DFT results

Crystal; Symmetry; Method; Mass per unit volume [g/cm3]; Formation energy ΔE_cp relative to the most competing phases [meV per atom]; Cohesive energy [eV/atom]
Mn5Sc3Ti4O16; P2; r²SCAN; 4.36; 49; 6.23